{"formula": "oxygen vacancy with incorporated nitrogen near the interface between amorphous SiO2 and the amorphous InGaZnO4 beneath it", "case": "distance from interface 1 into the amorphous InGaZnO4: 0.8 Å", "xc": "HISS", "remark": "one site in one model; a lower structure may be missing; includes a wider rearrangement of the stack; an unsure charge correction; not checked against measurements", "energy gain on capture of a free N atom (positive if bound), Fermi level at the a-InGaZnO4 valence band maximum [eV]": 10.87, "binding energy of N relative to a free N atom (positive if bound), Fermi level at midgap of amorphous InGaZnO4 [eV]": 5.54}
{"formula": "an O vacancy with added N near the interface of monoclinic HfO2(001) on amorphous SiO2", "case": "1.5 Å into the monoclinic HfO2 from interface 1", "xc": "HSE06", "remark": "one site in one model; a lower state of another sort isn't counted; not checked against measurements", "energy required to remove the N atom to a free neutral atom at fixed defect charge +2 [eV]": 3.16, "binding energy (positive if bound) relative to a free N atom (Fermi level at mid-gap of monoclinic HfO2) [eV]": 5.42}
{"formula": "an O vacancy with added N near the interface of SiO2 on Si(001) (model 3)", "case": "0.4 Å into the amorphous SiO2 from interface 1", "xc": "r2SCAN", "remark": "one site in one model; the defect moves or rebonds away from this site; its rebonding leaves an atom further out short of a bond; not checked against measurements", "energy required to remove the N atom to a free neutral atom at fixed defect charge 0 [eV]": 6.43, "dissociation energy to release a free N atom with the Fermi level at the CBM of Si (positive if bound) [eV]": 6.43}